Computed values

Compound; Case; Functional; Remark; Free-energy change ΔG from reactants to products at 25 °C [kJ/mol]
SiF₂(CH₃)(OSiH₃) + H₃PO₄ = SiF₂(CH₃)(OP(O)(OH)₂) + SiH₃(OH) (aqueous, forward reaction); 1 M undissociated species in pure water, implicit solvent only; ωB97M-V/C-PCM//B3LYP-D4; checked against only a few measurements; 19.8
process HF + Si(OH)₃(CF₃) → CHF₃ + SiF(OH)₃ in the aqueous phase; 1 M undissociated species in pure water, implicit solvent only; LC-ωPBE-D3(BJ)/SMD//B3LYP-D4; "checked against only a few measurements; the continuum hydrates HF too weakly"; -167.4